{"compound": "trigonal Al5GaN6", "space_group": "P3m1", "system": "uniaxially strained by -2% along [0001]", "method": "HSE", "calculated band gap [eV]": 4.2}